Computed values

## Zr3Co2In3 [P31m]
GAM results
electronic DOS in a window of about ±0.4 eV centered on the Fermi energy: 0.693 states/eV per atom

## YPt2Al3 [P6/mmm]
DFT (r2SCAN) results
electronic DOS in a window of about ±0.4 eV centered on the Fermi energy: 0.365 states/eV per atom

## ZrFe10Si2 [C2/m], neutral Vac(Si) center, 26-atom cell
HSEsol results
electronic DOS in a window of about ±0.4 eV centered on the Fermi energy: 0.406 states/eV per atom
spin polarisation near the Fermi level: -30.68 %
cell spin magnetic moment: 52.39 μ_B
maximum site-projected spin moment: 3.119 μ_B

## Fe3Co3PdNi9 [Pm], Pt substituting for Co (next to 1 Co, 2 Fe, 7 Ni and 2 Pd), 1 in 6
r2SCAN+rVV10 results
electronic DOS in a window of about ±0.4 eV centered on the Fermi energy: 0.798 states/eV per atom
spin polarisation near the Fermi level: -66.30 %
cell spin magnetic moment: 41.01 μ_B
maximum site-projected spin moment: 3.145 μ_B

## Nb2Ni3Si [R-3m], neutral Ni-on-Nb antisite, 24-atom cell
DFT-PBEsol results
electronic DOS in a window of about ±0.4 eV centered on the Fermi energy: 1.008 states/eV per atom

## TiMo2SiC4 [P3m1]
r2SCAN+D3(BJ)-ATM results
electronic DOS in a window of about ±0.4 eV centered on the Fermi energy: 0.269 states/eV per atom

## MgLaRhSi2 [I-4m2], Bi(Si) center, 1 in 10
DFT-PBEsol results
electronic DOS in a window of about ±0.4 eV centered on the Fermi energy: 0.442 states/eV per atom

## Ba4PdAg3 [Pmm2], Pt(Pd) center, 1 in 4
DFT-PBEsol results
electronic DOS in a window of about ±0.4 eV centered on the Fermi energy: 0.684 states/eV per atom

## α-Ta2C [P-3m1], Ir(Ta) center, 5.56% Ir
r2SCAN+SOC results
electronic DOS in a window of about ±0.4 eV centered on the Fermi energy: 0.309 states/eV per atom

## CsCl-type RuSi, Pt(Ru) center, 1 in 16
DFT (r2SCAN) results
remark: doubtful
electronic DOS in a window of about ±0.4 eV centered on the Fermi energy: 0.312 states/eV per atom

## güggenite (MgCu2O3), Bi(Cu) center, 12.5% Bi
DFT-PBEsol results
electronic DOS in a window of about ±0.4 eV centered on the Fermi energy: 0.390 states/eV per atom

## Nb3Mo3CN5 [P3m1], Si(C) center, 1 in 4
DFT (r2SCAN) results
electronic DOS in a window of about ±0.4 eV centered on the Fermi energy: 0.432 states/eV per atom